Computed values

formula & theory & remark & binding energy of the free neutral atom to the sheet (positive if bound) [eV] \\
\hline
single-atom F adsorbate on free-standing monolayer 2H-WS$_{2}$ at −2% biaxial strain & HSE06 & not checked against measurements & 0.94 \\
free-standing 2H-WSe$_{2}$ monolayer with an adsorbed As atom & rev-vdW-DF2 & the same atoms are lower as another defect; not checked against measurements & 0.27 \\
free-standing 2H-WTe$_{2}$ monolayer with an adsorbed Cl atom & rev-vdW-DF2 & not checked against measurements & 1.59 \\